Calculated properties

An S atom (in C2H5S; bonded to C, and to 3 Co of the surface) of reacted EtSH (split into C2H5S (on Co) and H (on Co)) on bare Co(0001) (coverage 1.19 per nm²) was studied in r2SCAN ΔSCF on r2SCAN+rVV10 geometries (remark: not checked against measurements; other products may be lower), where its core-level S 2p3/2 binding-energy shift (relative to S bonded to H and C in gaseous EtSH, after adding the adsorbate-free surface's work function) equals -1.99 eV, its initial-state part of the S 2p3/2 shift (relative to S bonded to H and C in gaseous EtSH, after adding the adsorbate-free surface's work function) equals 1.78 eV and its final-state (screening) part of the S 2p3/2 shift (relative to S bonded to H and C in gaseous EtSH, after adding the adsorbate-free surface's work function) equals -3.77 eV.
An S atom (in a molecule with no bond to the surface; bonded to H and C; accepting an H bond from O) of intact adsorbed EtSH on amorphous SiO2 bearing 4.1 OH groups per square nanometer (adsorbate coverage of 0.69 per nm²) was studied in PBEsol ΔSCF on r2SCAN+rVV10 geometries (remark: not checked against measurements; one small patch, and a learned potential made the glass; the surface is metastable, as it has a lower form), where its core-level S 2p3/2 binding-energy shift (relative to S bonded to H and C in gaseous EtSH) equals -0.13 eV.
An S atom (bonded to 2 H, and to Ru of the surface) of intact adsorbed H2S on O-precovered Ru(0001) (0.25 ML, hcp sites, 2×2) (adsorbate coverage of 0.99 per nm²) was studied in r2SCAN ΔSCF on r2SCAN+rVV10 geometries (remark: not checked against measurements), where its core-level S 2p3/2 binding-energy shift (relative to S bonded to 2 H in gaseous H2S, after adding the adsorbate-free surface's work function) equals -1.23 eV, its initial-state part of the S 2p3/2 shift (relative to S bonded to 2 H in gaseous H2S, after adding the adsorbate-free surface's work function) equals 2.11 eV and its final-state (screening) part of the S 2p3/2 shift (relative to S bonded to 2 H in gaseous H2S, after adding the adsorbate-free surface's work function) equals -3.34 eV.
Within RPBE ΔSCF on r2SCAN+rVV10 geometries, an S atom (bonded to H and C, and to Ir of the surface) of intact adsorbed BuSH on pristine iridium (111) substrate (adsorbate coverage of 0.98 per nm²) (remark: not checked against measurements) is found to have a core-level S 2p3/2 binding-energy shift (relative to S bonded to H and C in gaseous BuSH, after adding the adsorbate-free surface's work function) of -0.07 eV.
Within PBEsol ΔSCF on r2SCAN+rVV10 geometries, an S atom (in C2H5S; bonded to C, and to 3 Rh of the surface) of reacted EtSH (split into C2H5S (on Rh) and H (on Rh)) on pristine rhodium (111) substrate (adsorbate coverage of 1.01 per nm²) (remark: not checked against measurements; other products may be lower) is found to have a core-level S 2p3/2 binding-energy shift (relative to S bonded to H and C in gaseous EtSH, after adding the adsorbate-free surface's work function) of -0.94 eV.
Within r2SCAN ΔSCF on r2SCAN+rVV10 geometries, an S atom (bonded to H and C, and to Ni of the surface) of intact adsorbed EtSH on clean (110) surface of NiAl (adsorbate coverage of 1.08 per nm²) (remark: not checked against measurements) is found to have a core-level S 2p3/2 binding-energy shift (relative to S bonded to H and C in gaseous EtSH, after adding the adsorbate-free surface's work function) of -0.66 eV, an initial-state part of the S 2p3/2 shift (relative to S bonded to H and C in gaseous EtSH, after adding the adsorbate-free surface's work function) of 2.37 eV and a final-state (screening) part of the S 2p3/2 shift (relative to S bonded to H and C in gaseous EtSH, after adding the adsorbate-free surface's work function) of -3.03 eV.
Within r2SCAN ΔSCF on r2SCAN+rVV10 geometries, an S atom (bonded to H and C, and to Hf of the surface; donating an H bond to O) of intact adsorbed EtSH on bare monoclinic HfO2(001) (coverage 0.95 per nm²) (remark: not checked against measurements; the surface is metastable, as it has a lower form; at best metastable, as a reacted form is lower) is found to have a core-level S 2p3/2 binding-energy shift (relative to S bonded to H and C in gaseous EtSH) of -0.06 eV, an initial-state part of the S 2p3/2 shift (relative to S bonded to H and C in gaseous EtSH) of 1.67 eV and a final-state (screening) part of the S 2p3/2 shift (relative to S bonded to H and C in gaseous EtSH) of -1.73 eV.
An S atom (in C4H9S; bonded to C, and to 3 Mo of the surface) of reacted BuSH (split into C4H9S (on Mo) and H (on Mo)) on pristine molybdenum (110) substrate (adsorbate coverage of 0.89 per nm²) was studied in PBEsol ΔSCF on r2SCAN+rVV10 geometries (remark: not checked against measurements; other products may be lower), where its core-level S 2p3/2 binding-energy shift (relative to S bonded to H and C in gaseous BuSH, after adding the adsorbate-free surface's work function) equals -1.53 eV.
An S atom (bonded to 4 F, and to 2 Si of the surface) of intact adsorbed SF4 on pristine p(2×2)-reconstructed Si(100) with buckled dimers (adsorbate coverage of 0.85 per nm²) was studied in PBEsol ΔSCF on r2SCAN+rVV10 geometries (remark: not checked against measurements; at best metastable, as a reacted form is lower; less sure, as electrons probably drifted into a level that the hole pulls down), where its core-level S 2p3/2 binding-energy shift (relative to S bonded to 4 F in gaseous SF4) equals -5.14 eV.